First-principles data

gas-phase reaction C6H5NH2 + SiH(NH2)3 → H2 + Si(NH2)3(NHC6H5), second reactant: a molecular model of a hydride on nitride; surface modeled: silicon nitride by PBE0-D3(BJ)//ωB97X-D3(BJ) (remark: not checked against measurements) → ΔHr(T = 298 K) -64.1 kJ mol⁻¹
AlN in the flat-layer P6_3/mmc-type hexagonal structure (planarity imposed), with Mg on 16.7% and Ta on 8.33% of cation sites, lattice-matched in plane to wurtzite (0001), biaxially strained by -1%, one SQS supercell (Al36Mg8Ta4N48) by r2SCAN+rVV10 (remark: not checked against measurements) → film energy relative to the wurtzite-type film 393.5 meV per formula unit
isolated neutral Ti–Hg diatomic system, lowest state found, referenced to the free atoms by scalar-relativistic ωB97M-V (remark: not checked against measurements) → pair potential V(r) at r = 0.7 Å 740.4 eV, pair potential V(r) at r = 0.8 Å 437.4 eV, pair potential V(r) at r = 0.9 Å 269.3 eV, pair potential V(r) at r = 1 Å 171.3 eV, pair potential V(r) at r = 1.1 Å 111.4 eV, pair potential V(r) at r = 1.2 Å 73.75 eV
a shorted capacitor of polar (Pca21) Hf0.5Zr0.5O2 (001) between Co-ended CoSi2(001) electrodes, 8 cation planes thick, ordered alloy, fluorite-type CoSi2 strained to fit the film, abrupt single-domain model, polarization counted from cubic fluorite, polarized from bottom to top, with one O moved from the film's outermost layer into the electrode at the top interface, one per 53 Å², neutral cell, planes counted from the interface that the polarization points away from by r2SCAN+rVV10 (remark: not checked against measurements; the electrode is strained by up to 5.1%) → out-of-plane polar cation–anion displacement δz in cation plane 2 0.34 Å, out-of-plane polar cation–anion displacement δz in cation plane 3 0.35 Å, out-of-plane polar cation–anion displacement δz in cation plane 4 0.35 Å, out-of-plane polar cation–anion displacement δz in cation plane 5 0.35 Å, out-of-plane polar cation–anion displacement δz in cation plane 6 0.36 Å, out-of-plane polar cation–anion displacement δz in cation plane 7 0.38 Å